Computed values

Crystal  Space group  System  Functional  Calculated band gap [eV]  experiment
Ga1 In3 S4  P3m1  on the lattice of In3GaSe4  r2SCAN+D4  0.84  -
Li1 Nb2 Rb1 S6  R32  -  r2SCAN  0.00  -
Br4 Cs1 I2 Na1 Pd1  I4̄m2  at 6 GPa  WC  0.00  -
Nb1 O4 Y1  P4/nbm  -  HSE06@PBE  5.64  Nb1 O4 Y1 (C2/c): band gap = 4.1 eV